DFT results

HSE06 run on Cu5RuAl6 intermetallic in #65 finished: volume = 13.2 Å³/atom
PET-OMAD-S (machine-learned potential) run on HfTaZr2Ge2 in P4mm finished: volume = 18.4 Å³/atom